compound & symmetry & theory & result & experimental value \\
\hline
rhombohedral La₅S₄Br & R3̄m, no. 166 & rev-vdW-DF2 & volumetric mass density 5.85 g/cm^3; energy relative to the most stable decomposition products 14 meV per atom; D(EF) 0.55 per eV per atom & - \\
monoclinic Sr₂GeO₄ (strontium orthogermanate) & P2₁/c, no. 14 & DFT-r2SCAN & volumetric mass density 4.96 g/cm^3; energy relative to the most stable decomposition products -51 meV per atom; cohesive energy 5.44 eV/atom & - \\
La2Te5 & Cmcm & r2SCAN+rVV10 & volumetric mass density 6.75 g/cm^3; energy relative to the most stable decomposition products 1 meV per atom; cohesive energy 4.39 eV/atom; D(EF) 0.18 per eV per atom & - \\
orthorhombic Mg₂CdZnS₄ & Pmn2₁, no. 31 & r2SCAN+rVV10 & volumetric mass density 3.31 g/cm^3; energy relative to the most stable decomposition products 32 meV per atom; cohesive energy 3.63 eV/atom & - \\
rhombohedral LiScS₂ & R3̄m, no. 166 & DFT-r2SCAN & volumetric mass density 2.69 g/cm^3; energy relative to the most stable decomposition products -84 meV per atom; cohesive energy 4.90 eV/atom & - \\
orthorhombic SrYScTe₄ & Pnma, no. 62 & DFT-r2SCAN & volumetric mass density 5.28 g/cm^3; energy relative to the most stable decomposition products 4 meV per atom; cohesive energy 4.42 eV/atom & - \\
orthorhombic Mg₂CdTeSe₂ & Cmc2₁, no. 36 & r2SCAN+rVV10 & volumetric mass density 4.28 g/cm^3; energy relative to the most stable decomposition products 57 meV per atom; cohesive energy 3.24 eV/atom & - \\
tetragonal VMoO₅ (vanadyl molybdate) & P4/n, no. 85 & r2SCAN+U+rVV10 & volumetric mass density 4.25 g/cm^3; energy relative to the most stable decomposition products 21 meV per atom & - \\
tetragonal HoAgTe₂ & P4̄2₁m, no. 113 & HSEsol & volumetric mass density 7.76 g/cm^3; energy relative to the most stable decomposition products -10 meV per atom & HoAgTe2 (tetragonal, AgGdTe2 type): density = 7.6 g/cm³ (X-ray) \\
hexagonal LuIrSn & P6̄2m, no. 189 & DFT-r2SCAN & volumetric mass density 13.30 g/cm^3; energy relative to the most stable decomposition products -88 meV per atom; cohesive energy 5.79 eV/atom; D(EF) 0.56 per eV per atom & - \\
Ti₂InC MAX phase & - & DFT-r2SCAN & volumetric mass density 6.16 g/cm^3; energy relative to the most stable decomposition products -42 meV per atom; cohesive energy 5.64 eV/atom; D(EF) 0.28 per eV per atom & density = 6.2 g/cm³ (theoretical density from lattice parameters) \\
triclinic SrNb₄VO₁₂ & P1, no. 1 & r2SCAN+U & volumetric mass density 4.91 g/cm^3; energy relative to the most stable decomposition products 89 meV per atom & - \\
rhombohedral Y₄CuTe₃ & R3̄m, no. 166 & DFT-HSE06 & volumetric mass density 6.00 g/cm^3; energy relative to the most stable decomposition products 67 meV per atom & - \\
cubic Cu₃TiTe₄ & P4̄3m, no. 215 & DFT-r2SCAN & volumetric mass density 5.98 g/cm^3; energy relative to the most stable decomposition products -4 meV per atom; cohesive energy 3.58 eV/atom; D(EF) 0.95 per eV per atom & - \\
ZrSe5 & Cmcm & optB86b-vdW & volumetric mass density 5.14 g/cm^3; energy relative to the most stable decomposition products 19 meV per atom; D(EF) 0.01 per eV per atom & - \\
La3GaO & Pm-3m & DFT-r2SCAN & volumetric mass density 6.65 g/cm^3; energy relative to the most stable decomposition products 7 meV per atom; cohesive energy 5.02 eV/atom; D(EF) 0.54 per eV per atom & - \\
tetragonal CuAlCl₄ (copper(I) tetrachloroaluminate) & P4̄2c, no. 112 & r2SCAN+rVV10 & volumetric mass density 2.75 g/cm^3; energy relative to the most stable decomposition products 7 meV per atom; cohesive energy 3.63 eV/atom & - \\
rhombohedral CaCu₃S₃ & R3̄, no. 148 & DFT-r2SCAN & volumetric mass density 4.34 g/cm^3; energy relative to the most stable decomposition products 33 meV per atom; cohesive energy 4.09 eV/atom; D(EF) 0.60 per eV per atom & - \\
NaBa2ReO6 & Fm-3m & DFT-r2SCAN & volumetric mass density 6.74 g/cm^3; energy relative to the most stable decomposition products -99 meV per atom; cohesive energy 5.52 eV/atom & - \\
monoclinic Mg₄Au₂In₅ & P2/m, no. 10 & DFT-r2SCAN & volumetric mass density 7.40 g/cm^3; energy relative to the most stable decomposition products 17 meV per atom; cohesive energy 2.62 eV/atom; D(EF) 0.31 per eV per atom & - \\
trigonal InSb₂Te & P3̄m1, no. 164 & DFT (LDA) & volumetric mass density 6.36 g/cm^3; energy relative to the most stable decomposition products 39 meV per atom; D(EF) 0.13 per eV per atom & - \\
LiErSn & P63mc & DFT-r2SCAN & volumetric mass density 7.22 g/cm^3; energy relative to the most stable decomposition products -70 meV per atom; D(EF) 0.18 per eV per atom & - \\
cubic Cr₂Ru & Fd3̄m, no. 227 & DFT-PBEsol & volumetric mass density 9.53 g/cm^3; energy relative to the most stable decomposition products 36 meV per atom; D(EF) 0.77 per eV per atom & - \\
Ca2PBr & R-3m & r2SCAN+rVV10 & volumetric mass density 2.98 g/cm^3; energy relative to the most stable decomposition products -39 meV per atom; cohesive energy 4.17 eV/atom & - \\